First-principles data

bare rutile TiO2(110), ordered monolayer of the carboxylic acid C11H5F17O2 (R-COOH → RCOO* + H*, R = 1H,1H,2H,2H-perfluorodecyl, H* on a surface anion), 2.09 molecules per nm², 2 per cell by optB88-vdW on rev-vdW-DF2 geometries (remark: this kind of calculation missed its lab check; sensitive to the slab's thickness; such changes were mostly too negative) -> work function shift relative to the uncoated surface, from the vacuum potential step in the absence of band bending -0.61 eV
bare Ag(111), ordered monolayer of the sulfonic acid C6H6O3S (R-SO3H → RSO3* + ½ H2, R = phenyl), 3.97 molecules per nm², 2 per cell by r²SCAN+rVV10 on rev-vdW-DF2 geometries (remark: this kind of calculation missed its lab check; such changes were mostly too negative) -> change in work function after coating (Δφ) -1.08 eV
clean W(110), ordered monolayer of the carboxylic acid C12H22O2 (R-COOH → RCOO* + ½ H2, R = undec-10-enyl), 3.54 molecules per nm², 1 per cell by r²SCAN+rVV10 on rev-vdW-DF2 geometries (remark: this kind of calculation missed its lab check; such changes were mostly too negative; a carboxylate has bent over, and binds through its carbon too) -> change in work function after coating (Δφ) -1.01 eV
clean AlN(10-10), ordered monolayer of the carboxylic acid C7H6O2 (R-COOH → RCOO* + H*, R = phenyl, H* on a surface anion), 4.32 molecules per nm², 2 per cell by optB88-vdW on rev-vdW-DF2 geometries (remark: this kind of calculation missed its lab check; such changes were mostly too negative) -> work function shift relative to the uncoated surface, from the vacuum potential step in the absence of band bending -1.30 eV